Calculated properties

AgCa2AtO6 (No. 146) | r2SCAN meta-GGA | solar absorptance α_s (opaque) 76 % | luminous transmittance of a 10 nm thick film 76 % | hyperbolic spectral bandwidth Δ(ħω) 0.00 eV | mean imaginary part of the interband dielectric function from 800 to 2500 nm 7.5